First-principles data

At the GGA-PBEsol level, the (001) surface of Fe2N in Pbcn (9.5 Å film) shows a work function of 3.53 eV.

According to LDA, a sheet of HfSTe in P3m1 (2 layers) (remark: doubtful) has a work function of 4.89 eV.

According to r²SCAN, orthorhombic NbScSi$_{2}$(010) surface in Pmc2$_{1}$ (film thickness 10.4 Å) has a work function of 3.74 eV.

According to GGA-PBE, cubic Co(111) surface in Fd$\bar{3}$m (film thickness 9.4 Å) has a work function of 4.97 eV. Experiment gives Co (hcp, P63/mmc) a work function of 5 eV.

At the GGA-PBE level, tetragonal Al$_{2}$CuNi(110) surface in P4/mmm (film thickness 6.2 Å) shows a work function of 4.63 eV.

At the GGA-PBEsol level, the (110) surface of NbAs in I41md (7.3 Å film) shows a work function of 4.10 eV.

According to rev-vdW-DF2, a sheet of GeSb2Te4 in R3m (2 layers) (remark: doubtful) has a work function of 4.40 eV.

At the GGA-PBE level, a neutral tin monovacancy in a sheet of SnSb$_{2}$Te$_{4}$ (supercell of 28 atoms) shows a work function of 5.04 eV.